Computed values

| Compound | Space group | Case | Method | Remark | Result |
|---|---|---|---|---|---|
| Ru<sub>3</sub>Rh<sub>4</sub> | C2/m | - | PET-OMAD-S (machine-learned potential) | without LO-TO splitting | highest zone-center phonon 226 cm⁻¹ |
| (110)-oriented BaCaSi<sub>4</sub> surface | C222<sub>1</sub> | 19.5 Å film | PBEsol | - | mean distance to the nearest neighbour 2.630 Å; distance between the film's outermost nuclei 17.93 Å; shortest distance between two atoms 2.333 Å |
| ZrSn<sub>2</sub>S<sub>6</sub> | - | isolated sheet | LDA | - | ionization energy 6.8 eV |
| SiSn | F-43m | neutral Li<sub>i</sub>, 32-atom cell, Sn-rich | PBEsol | - | formation energy 0.0 eV |